{"compound": "AlB3N2P2", "system": "2D slab", "method": "PBEsol", "IP [eV]": 5.32}
{"compound": "InSiTe3", "system": "sheet, +1.5% biaxial strain in its plane", "method": "HSEsol", "IP [eV]": 5.84}
{"compound": "AmOBr", "system": "2D slab", "method": "LDA+U+SOC", "IP [eV]": 6.34}
{"compound": "InGa2TeSe2", "system": "sheet, +3% uniaxial strain in its plane, at right angles to a shortest lattice vector, other dimensions held", "method": "PBEsol", "remark": "doubtful", "IP [eV]": 5.21}
{"compound": "YI3", "system": "2D slab", "method": "HSE06", "IP [eV]": 6.36}
{"compound": "Hg6TeS3Se2", "system": "sheet", "method": "LDA", "remark": "doubtful", "IP [eV]": 5.49}
{"compound": "VCl3", "system": "2D slab", "method": "HSE06", "remark": "doubtful: this k-mesh is coarse for a metal", "IP [eV]": 7.84}
{"compound": "NpSO5", "system": "2D slab, ε_biax = +1.2% in plane", "method": "HISS", "IP [eV]": 9.04}